| formula | space group | theory | result |
|---|---|---|---|
| RuIr | Pmmn | r²SCAN | ω_p 8.22 eV; Fermi-surface rms average of v_F 6.53 ×10⁵ m/s; ρ·λ 5.03 ×10⁻¹⁶ Ω m²; smallest intraband plasma frequency 7.90 eV; maximum plasma frequency 8.40 eV; best-axis ρλ 4.50 ×10⁻¹⁶ Ω m² |
| EuCo2As2 | I4/mmm | r²SCAN | ω_p 3.54 eV; Fermi-surface rms average of v_F 3.99 ×10⁵ m/s; ρ·λ 16.0 ×10⁻¹⁶ Ω m²; smallest intraband plasma frequency 3.31 eV; maximum plasma frequency 3.97 eV; best-axis ρλ 13.3 ×10⁻¹⁶ Ω m² |
| FeCo6Pt12 | R-3 | r²SCAN | ω_p 3.60 eV; Fermi-surface rms average of v_F 2.95 ×10⁵ m/s; ρ·λ 14.3 ×10⁻¹⁶ Ω m²; smallest intraband plasma frequency 3.49 eV; maximum plasma frequency 3.80 eV; best-axis ρλ 13.6 ×10⁻¹⁶ Ω m² |
| CeCoGe | P4/nmm | r²SCAN | ω_p 2.64 eV; Fermi-surface rms average of v_F 2.03 ×10⁵ m/s; ρ·λ 17.0 ×10⁻¹⁶ Ω m²; smallest intraband plasma frequency 2.20 eV; maximum plasma frequency 2.84 eV; best-axis ρλ 14.4 ×10⁻¹⁶ Ω m² |
| ZrPdSi | P21/m | r²SCAN | ω_p 1.85 eV; Fermi-surface rms average of v_F 2.66 ×10⁵ m/s; ρ·λ 41.7 ×10⁻¹⁶ Ω m²; smallest intraband plasma frequency 1.33 eV; maximum plasma frequency 2.47 eV; best-axis ρλ 26.1 ×10⁻¹⁶ Ω m² |
| W3MoTe2Se2S4 | P3m1 | r²SCAN+rVV10 | ω_p 0.54 eV; Fermi-surface rms average of v_F 1.91 ×10⁵ m/s; ρ·λ 354 ×10⁻¹⁶ Ω m²; smallest intraband plasma frequency 0.00 eV; maximum plasma frequency 0.66 eV; best-axis ρλ 236 ×10⁻¹⁶ Ω m² |
| NaTl-type LiGa | - | r²SCAN | ω_p 2.15 eV; Fermi-surface rms average of v_F 5.15 ×10⁵ m/s; ρ·λ 76.3 ×10⁻¹⁶ Ω m² |
| BaSrZnGa | F-43m | r²SCAN | ω_p 4.34 eV; Fermi-surface rms average of v_F 5.01 ×10⁵ m/s; ρ·λ 15.5 ×10⁻¹⁶ Ω m² |
| Hf3Pd4Ge2Si2 | Immm | r²SCAN | ω_p 1.76 eV; Fermi-surface rms average of v_F 3.15 ×10⁵ m/s; ρ·λ 66.1 ×10⁻¹⁶ Ω m²; smallest intraband plasma frequency 1.07 eV; maximum plasma frequency 2.24 eV; best-axis ρλ 45.1 ×10⁻¹⁶ Ω m² |
| NbGe2 | Fddd | r²SCAN | ω_p 3.66 eV; Fermi-surface rms average of v_F 4.98 ×10⁵ m/s; ρ·λ 20.4 ×10⁻¹⁶ Ω m²; smallest intraband plasma frequency 2.71 eV; maximum plasma frequency 4.81 eV; best-axis ρλ 13.7 ×10⁻¹⁶ Ω m² |
| YRhCu | P-6m2 | r²SCAN | ω_p 4.31 eV; Fermi-surface rms average of v_F 5.23 ×10⁵ m/s; ρ·λ 14.1 ×10⁻¹⁶ Ω m²; smallest intraband plasma frequency 3.65 eV; maximum plasma frequency 4.60 eV; best-axis ρλ 12.4 ×10⁻¹⁶ Ω m² |
| LaRu2GeAs | I4mm | r²SCAN | ω_p 3.90 eV; Fermi-surface rms average of v_F 4.76 ×10⁵ m/s; ρ·λ 17.2 ×10⁻¹⁶ Ω m²; smallest intraband plasma frequency 3.06 eV; maximum plasma frequency 5.17 eV; best-axis ρλ 10.4 ×10⁻¹⁶ Ω m² |
| Sc4Ni2In5 | P2/m | r²SCAN | ω_p 4.12 eV; Fermi-surface rms average of v_F 4.84 ×10⁵ m/s; ρ·λ 15.6 ×10⁻¹⁶ Ω m²; smallest intraband plasma frequency 2.86 eV; maximum plasma frequency 5.71 eV; best-axis ρλ 8.51 ×10⁻¹⁶ Ω m² |
| Ca2MgPtAl3Ge2 | Amm2 | r²SCAN | ω_p 3.64 eV; Fermi-surface rms average of v_F 5.90 ×10⁵ m/s; ρ·λ 23.6 ×10⁻¹⁶ Ω m²; smallest intraband plasma frequency 3.48 eV; maximum plasma frequency 3.74 eV; best-axis ρλ 21.9 ×10⁻¹⁶ Ω m² |
| La3Mn2N5 | Immm | r²SCAN | ω_p 0.77 eV; Fermi-surface rms average of v_F 1.50 ×10⁵ m/s; ρ·λ 129 ×10⁻¹⁶ Ω m²; smallest intraband plasma frequency 0.63 eV; maximum plasma frequency 0.90 eV; best-axis ρλ 99.6 ×10⁻¹⁶ Ω m² |
| La3IrZn3 | C2/m | r²SCAN | ω_p 2.89 eV; Fermi-surface rms average of v_F 3.12 ×10⁵ m/s; ρ·λ 19.3 ×10⁻¹⁶ Ω m²; smallest intraband plasma frequency 2.28 eV; maximum plasma frequency 3.16 eV; best-axis ρλ 16.3 ×10⁻¹⁶ Ω m² |